{"compound": "hexagonal FeTe", "space_group": "#194", "system": "(11-20) facet, 4.0 Å thin film", "method": "PET-OMat-S (machine-learned potential)", "surface energy [J/m2]": 0.2}
{"compound": "rhombohedral Bi1 Sb1 Te3", "space_group": "#160", "system": "2D form, 2 monolayers", "method": "hybrid DFT (HSE06)", "remark": "doubtful", "electron affinity [eV]": 4.3}
{"compound": "In2Al3GaSb2As4", "space_group": "C2", "method": "DFT (PBEsol)", "volume [Å³/atom]": 26}
{"compound": "In2AlP2Sb", "space_group": "I4mm", "method": "r²SCAN+D3(BJ)+SOC", "density of states within about 0.4 eV of the Fermi level [states/eV per atom]": 0.291}